DFT results

low-density a-InGaZnO₄ (ρ = 4.75 g/cm³), Zn atom (neighbours O at 1.90, 1.99, 2.01 and 2.02 Å; nearest metal In at 2.97 Å; 4.32 Å from the defect) at an O vacancy (charge +1; the missing O was bonded to 1 In and 2 Zn; nearest metals In at 1.9 Å, Zn at 2.4 Å, Zn at 2.7 Å, Ga at 3.2 Å and Ga at 3.4 Å) by r2SCAN (remark: not checked against measurements; a learned potential made the glass; the isotropic part lacks core polarization; this form is never the stable one in HSE06) → contact hyperfine coupling to the Zn-67 nucleus 23.2 MHz, principal ⁶⁷Zn HFCC (smallest in magnitude) 22.4 MHz, ⁶⁷Zn hyperfine tensor eigenvalue of second-largest magnitude 22.7 MHz, principal ⁶⁷Zn HFCC (largest in magnitude) 24.5 MHz
Al₂O₃/Al₀.₂₅Ga₀.₇₅N(0001) interface, mean line of the regular O atoms inside the amorphous Al2O3 in a stack by r²SCAN ΔSCF on HSE06 geometries (remark: one small model of the interface; the glass has partly ordered) → O 1s CEBE relative to E_v of Al₀.₂₅Ga₀.₇₅N, calibrated using a single measured line 529.58 eV
gas-phase dissociation YEtCl2 → YEtCl + Cl by PBE0-D3(BJ)//ωB97X-D3(BJ) (remark: not checked against measurements) → energy required to break the bond at T = 0 K 5.44 eV
gaseous BF2Cl, name: chlorodifluoroborane by r²SCAN-D4//ωB97X-D3(BJ) (remark: not checked against measurements; the ion is at best metastable) → EA_ad -0.01 eV, anion vertical electron detachment energy (VEDE) 1.66 eV
bare W(110) slab, methoxo(methyl)bis(methylcyclopentadienyl)hafnium adsorbed on a full inhibitor layer of acetic acid (bound by AcOH → C2H3O2* + ½ H2; 7.4 per nm²), less one molecule per cell,, surface cell area 1.48 nm² by optB88-vdW//r²SCAN+rVV10 (remark: not checked against measurements) → molecular adsorption energy, E(surface + molecule) − E(surface) − E(molecule) -0.73 eV
dissociation of adsorbed Ir(CH₂CHCH₂) into adsorbed Ir and adsorbed CH₂CHCH₂ on the mixed Al/Ir-terminated IrAl(110) surface by optB88-vdW//rev-vdW-DF2 (remark: the same calculation in rev-vdW-DF2 missed its lab check; DFT didn't follow the whole path) → forward activation barrier from the adsorbed reactant 1.50 eV
non-crystalline HfO₂ with 6.7 surface OH groups per square nanometer, reaction O-H* + HfCp2Cl2 → O-Hf(C5H5)Cl2* + CpH (HfCp2Cl2 = dichlorobis(cyclopentadienyl)hafnium) at a full inhibitor layer of acetic acid (bound by AcOH + OH* → C2H3O2* + H2O; 6.7 per nm²), less one molecule per cell,, surface cell area 1.19 nm² by optB88-vdW//r²SCAN+rVV10 (remark: not checked against measurements; a surface atom is drawn up, over an unknown barrier; from a constrained structure, not a true saddle; one patch of a glass that a learned potential made; the true top may be higher) → TS energy relative to separated reactants 0.50 eV, energy barrier with respect to the adsorbed state 1.47 eV, change in transition-state energy due to the inhibitor (inhibited − uninhibited, most favorable site on each) 1.24 eV
the second intermediate in the aqueous cleavage of the Si-C bond of Si(OH)3-C≡CH (a cluster model of a low-k film, as made or after a plasma) by F⁻, 3 further explicit waters, etchant at 1 mol/L, associative path; at this point: with the bond broken and a new group on the center by B3LYP-D4/C-PCM → distance between the central Si and the leaving C 3.715 angstrom, d(Si–F) of the new bond 1.619 angstrom, entering group–reaction centre–leaving group bond angle 146 deg
NH₂NH adsorbed on the (0001) face of ruthenium already covered with 1.9 cyclopentadienyl ligands per square nanometer, supercell area of 1.59 nm² by rev-vdW-DF2 (remark: this method missed its lab check on clean surfaces) → formation energy ΔE_f with respect to gaseous NH₃ and H₂ 0.38 eV
atomic F surface species on the Al-terminated (110) face of Al₃Ti by optB88-vdW//rev-vdW-DF2 (remark: the same calculation in rev-vdW-DF2 missed its lab check) → adsorption energy E_ads (negative = bound) -5.40 eV, formation energy ΔE_f with respect to gaseous HF and H₂ -1.61 eV
4H-SiC (P63mc), F on C's site next to interstitial O, 4H polytype, charge 0, spin 1/2, on the quasi-cubic site of C, about Cs symmetry, nucleus: Si with 1 F at 1.77 Å and 3 C at 1.84 to 1.85 Å, with the most spin, mean of 2 alike by DD-PBE0 on HSE06 geometries (remark: probably depends on the cell's size) → local spin population from Voronoi analysis 0.139 electrons
pair of neutral Na and Pd atoms in vacuum, positive sign corresponds to δ+ on Pd, lowest electronic state obtained by scalar-relativistic r²SCAN → μ at 0.2 Å separation -0.65 D, μ at 0.25 Å separation -1.13 D, μ at 0.3 Å separation -1.54 D, μ at 0.35 Å separation -1.99 D, μ at 0.4 Å separation -3.77 D, μ at 0.45 Å separation 1.77 D
non-crystalline Hf₂Si₂O₅N₂ by r²SCAN on r²SCAN+rVV10 cells (remark: a learned potential made the glass) → static dielectric constant 11.90, electronic dielectric constant 3.76
amorphous HfSiO₄ network, one Kr atom by transition-state theory on rev-vdW-DF2 on r²SCAN+rVV10 geometries (remark: not checked against measurements; a learned potential made the glass; uncertain by an order of magnitude or more; a real film may be far more permeable; in some cells the top is approximate, as no saddle converged) → log10 P (P in mol m⁻¹ s⁻¹ Pa⁻¹, dilute gas, 25 °C, median of 5 cells) -61.3, log10 P (P in mol m⁻¹ s⁻¹ Pa⁻¹, dilute gas, 200 °C, median of 5 cells) -44.0, log10 P (P in mol m⁻¹ s⁻¹ Pa⁻¹, dilute gas, 400 °C, median of 5 cells) -35.2, log10 P (P in mol m⁻¹ s⁻¹ Pa⁻¹, dilute gas, 900 °C, median of 5 cells) -26.2
reaction 2 PtCl2(CO)2(g) + 2 SiH2I2(g) → Pt2Si(s) + SiCl4(g) + 4 CO(g) + 2 H2(g) + 2 I2(g) by ωB97M(2) with measured sublimation enthalpies and rev-vdW-DF2's formation energy of the solid (remark: the same calculation in ωB97M-V missed its lab check) → ΔH_r at 298 K -1.58 eV
amorphous multicomponent oxide with In, Ga and Zn cations in a mole ratio of 2:3:1, O atom (bonded to 1 In and 2 Ga; 2.48 Å from the defect) at an O vacancy (charge 0; the missing O was bonded to 2 In and 1 Ga; nearest metals In at 2.2 Å, In at 2.3 Å, Ga at 2.9 Å, In at 3.0 Å and Zn at 3.4 Å) by r2SCAN (remark: such values missed their lab check; a learned potential made the glass; it may ionize in a larger cell) → electric quadrupole coupling constant C_Q of the O-17 nucleus 6.03 MHz, η (EFG) 0.29